First-principles data

Calculations on Ti₂CuAl₃ (space group Cmmm) with DFT-HSE06 yield a bulk modulus of 120 GPa.

With DFT-PBEsol, we obtain for CsRb4I2Cl3 (space group Immm) a bulk modulus of 13 GPa.